Compound & System & Functional & Remark & Result \\
\hline
the reaction CH2CH* + O* → C2H2* + OH* on Mo(110) & - & harmonic transition-state theory on optB88-vdW//rev-vdW-DF2 & the same calculation in rev-vdW-DF2 missed its lab check on barriers; a lower path, on which other bonds change too, may exist & log10 of the forward rate constant in s⁻¹ at 200 °C, per site at unit coverages -0.6; log10 of the forward rate constant in s⁻¹ at 300 °C, per site at unit coverages 1.8; log10 of the forward rate constant in s⁻¹ at 400 °C, per site at unit coverages 3.5; log10 of the reverse rate constant in s⁻¹ at 300 °C, per site at unit coverages 2.3 \\
SiH$_{3}$SiH* dissociation into SiH$_{3}$* and SiH* on the Co/Si-terminated CoSi(100) surface & - & harmonic transition-state theory on r2SCAN+rVV10//rev-vdW-DF2 & the same calculation in rev-vdW-DF2 missed its lab check on barriers; the slab's lower magnetic state isn't used & decadic logarithm of the forward rate coefficient in s⁻¹ at 200 °C 9.2; decadic logarithm of the forward rate coefficient in s⁻¹ at 300 °C 9.9; decadic logarithm of the forward rate coefficient in s⁻¹ at 400 °C 10.3; log10 of the reverse rate constant in s⁻¹ at 300 °C, per site at unit coverages 10.8 \\
reaction Ir(cod)* + O* → Ir(cyclo[CCH2CH2CHCHCH2CH2CH])* + OH* on Ir(211) & cod: 1,5-cyclooctadiene & harmonic transition-state theory on rev-vdW-DF2 & this method missed its lab check on barriers & log10 of the forward rate constant in s⁻¹ at 200 °C, per site at unit coverages 2.0; log10 of the forward rate constant in s⁻¹ at 300 °C, per site at unit coverages 3.9; log10 of the forward rate constant in s⁻¹ at 400 °C, per site at unit coverages 5.3; log10 of the reverse rate constant in s⁻¹ at 300 °C, per site at unit coverages 1.3 \\
reaction Ru(C2H5)Cp(CO)2* + H* → RuCp(CO)2* + C2H6* on Ru(0001) & - & harmonic transition-state theory on r2SCAN+rVV10//rev-vdW-DF2 & the same calculation in rev-vdW-DF2 missed its lab check on barriers & log10 of the forward rate constant in s⁻¹ at 200 °C, per site at unit coverages 0.1; log10 of the forward rate constant in s⁻¹ at 300 °C, per site at unit coverages 2.5; log10 of the forward rate constant in s⁻¹ at 400 °C, per site at unit coverages 4.1; log10 of the reverse rate constant in s⁻¹ at 300 °C, per site at unit coverages -6.7 \\
the reaction Ta(CH3)Cl2* → Ta(CH3)Cl* + Cl* on Al-terminated Al3Ta(110) & - & harmonic transition-state theory on r2SCAN+rVV10//rev-vdW-DF2 & the same calculation in rev-vdW-DF2 missed its lab check on barriers & decadic logarithm of the forward rate coefficient in s⁻¹ at 200 °C 7.2; decadic logarithm of the forward rate coefficient in s⁻¹ at 300 °C 8.3; decadic logarithm of the forward rate coefficient in s⁻¹ at 400 °C 9.0; log10 of the reverse rate constant in s⁻¹ at 300 °C, per site at unit coverages 10.0 \\
CHOH* → COH* + H* on the Ni/Si-terminated NiSi(010) surface (lattice parameters b < a < c) & - & harmonic transition-state theory on rev-vdW-DF2 & this method missed its lab check on barriers & decadic logarithm of the forward rate coefficient in s⁻¹ at 200 °C 4.7; decadic logarithm of the forward rate coefficient in s⁻¹ at 300 °C 6.3; decadic logarithm of the forward rate coefficient in s⁻¹ at 400 °C 7.5; log10 of the reverse rate constant in s⁻¹ at 300 °C, per site at unit coverages 7.5 \\
dissociation of adsorbed NH$_{3}$ into adsorbed NH$_{2}$ and H on Rh(111) & - & harmonic transition-state theory on r2SCAN+rVV10//rev-vdW-DF2 & the same calculation in rev-vdW-DF2 missed its lab check on barriers; the slab's lower magnetic state isn't used & decadic logarithm of the forward rate coefficient in s⁻¹ at 200 °C -0.8; decadic logarithm of the forward rate coefficient in s⁻¹ at 300 °C 1.5; decadic logarithm of the forward rate coefficient in s⁻¹ at 400 °C 3.1; log10 of the reverse rate constant in s⁻¹ at 300 °C, per site at unit coverages 1.8; log10 of the reactive sticking coefficient at 300 °C -3.6 \\
SiFI* decomposition to SiF* + I* on the Si termination of C49-TiSi$_{2}$(021) in the a < c < b cell setting & - & harmonic transition-state theory on r2SCAN+rVV10//rev-vdW-DF2 & the same calculation in rev-vdW-DF2 missed its lab check on barriers; the saddle has no imaginary mode on a rigid slab; the surface itself rearranges; the barrier may be too low, as DFT didn't follow the whole path & decadic logarithm of the forward rate coefficient in s⁻¹ at 200 °C 11.1; decadic logarithm of the forward rate coefficient in s⁻¹ at 300 °C 11.4; decadic logarithm of the forward rate coefficient in s⁻¹ at 400 °C 11.6; log10 of the reverse rate constant in s⁻¹ at 300 °C, per site at unit coverages 4.4 \\
the reaction Al(CH3CH(CH2)CH3)Br* → AlBr* + CH3CH(CH2)CH3* on Al/Sc-terminated Al3Sc(111) & - & harmonic transition-state theory on optB88-vdW//rev-vdW-DF2 & the same calculation in rev-vdW-DF2 missed its lab check on barriers & decadic logarithm of the forward rate coefficient in s⁻¹ at 200 °C 0.1; decadic logarithm of the forward rate coefficient in s⁻¹ at 300 °C 2.3; decadic logarithm of the forward rate coefficient in s⁻¹ at 400 °C 3.8; log10 of the reverse rate constant in s⁻¹ at 300 °C, per site at unit coverages 6.5 \\
elementary step CH$_{3}$OH* → CH$_{2}$OH* + H* on the Si-terminated (011) surface of PtSi (axes b < a < c) & - & harmonic transition-state theory on RPBE//rev-vdW-DF2 & - & decadic logarithm of the forward rate coefficient in s⁻¹ at 200 °C -0.4; decadic logarithm of the forward rate coefficient in s⁻¹ at 300 °C 2.0; decadic logarithm of the forward rate coefficient in s⁻¹ at 400 °C 3.7; log10 of the reverse rate constant in s⁻¹ at 300 °C, per site at unit coverages -3.9; log10 of the reactive sticking coefficient at 300 °C -12.7 \\
TiBr$_{4}$(ads) → TiBr$_{3}$(ads) + Br(ads) on Al-terminated Al$_{3}$Ti(110) & - & harmonic transition-state theory on RPBE//rev-vdW-DF2 & the program warned about an electronic state; no saddle was found on the path & decadic logarithm of the forward rate coefficient in s⁻¹ at 200 °C 11.6; decadic logarithm of the forward rate coefficient in s⁻¹ at 300 °C 12.1; decadic logarithm of the forward rate coefficient in s⁻¹ at 400 °C 12.4; log10 of the reverse rate constant in s⁻¹ at 300 °C, per site at unit coverages 11.3 \\
reaction Al(Me-amd)Cl2* → Al(Me-amd)Cl* + Cl* on Al-terminated RuAl(100) & Me-amd: N,N'-dimethylacetamidinate & harmonic transition-state theory on optB88-vdW//rev-vdW-DF2 & the same calculation in rev-vdW-DF2 missed its lab check on barriers & decadic logarithm of the forward rate coefficient in s⁻¹ at 200 °C 8.7; decadic logarithm of the forward rate coefficient in s⁻¹ at 300 °C 9.5; decadic logarithm of the forward rate coefficient in s⁻¹ at 400 °C 10.1; log10 of the reverse rate constant in s⁻¹ at 300 °C, per site at unit coverages 11.5; log10 of the reactive sticking coefficient at 300 °C 0.0 \\
reaction Co(tmeda)Cl2* → Co(CH3N(CH2)CH2CH2N(CH3)CH3)Cl2* + H* on Al/Co-terminated CoAl(110) & tmeda: tetramethylethylenediamine & harmonic transition-state theory on r2SCAN+rVV10//rev-vdW-DF2 & the same calculation in rev-vdW-DF2 missed its lab check on barriers; the energy of spin polarization is rev-vdW-DF2's; may be off by tenths of an eV, from the treatment of spin; may be too high, as its change with spin is borrowed; the slab's lower magnetic state isn't used & decadic logarithm of the forward rate coefficient in s⁻¹ at 200 °C 8.3; decadic logarithm of the forward rate coefficient in s⁻¹ at 300 °C 8.9; decadic logarithm of the forward rate coefficient in s⁻¹ at 400 °C 9.2; log10 of the reverse rate constant in s⁻¹ at 300 °C, per site at unit coverages 0.7 \\
reaction AlH3(N(CH3)3)* → AlH3* + N(CH3)3* on Al-terminated θ-CuAl2(001) precovered with 2.2 acac per nm² & 1.83 nm² cell, acac: acetylacetonate & harmonic transition-state theory on r2SCAN+rVV10//rev-vdW-DF2 & the same calculation in rev-vdW-DF2 missed its lab check on clean surfaces' barriers; the surface itself rearranges; the layer rearranges into a higher form than its reference, and a lower one may exist; the layer has a lower arrangement that the search missed; only an estimate, as no saddle converged; may be too fast, as any rise to the separated fragments isn't counted & decadic logarithm of the forward rate coefficient in s⁻¹ at 200 °C 1.6; decadic logarithm of the forward rate coefficient in s⁻¹ at 300 °C 3.8; decadic logarithm of the forward rate coefficient in s⁻¹ at 400 °C 5.3 \\
dissociation of adsorbed CCCHCHCHCHCHO into adsorbed CCCHCHCHCHCO and H on Cu(111) & - & harmonic transition-state theory on r2SCAN+rVV10//rev-vdW-DF2 & the same calculation in rev-vdW-DF2 missed its lab check on barriers & decadic logarithm of the forward rate coefficient in s⁻¹ at 200 °C -0.3; decadic logarithm of the forward rate coefficient in s⁻¹ at 300 °C 2.2; decadic logarithm of the forward rate coefficient in s⁻¹ at 400 °C 4.0; log10 of the reverse rate constant in s⁻¹ at 300 °C, per site at unit coverages 7.9 \\
reaction TaH3Cp2* → TaH3(Cp)* + (Cp)* on Si-terminated TaSi2(10-12) & - & harmonic transition-state theory on RPBE//rev-vdW-DF2 & it probably has a faster way to split; DFT didn't follow the whole path & decadic logarithm of the forward rate coefficient in s⁻¹ at 200 °C 3.2; decadic logarithm of the forward rate coefficient in s⁻¹ at 300 °C 4.9; decadic logarithm of the forward rate coefficient in s⁻¹ at 400 °C 6.1; log10 of the reactive sticking coefficient at 300 °C -12.9 \\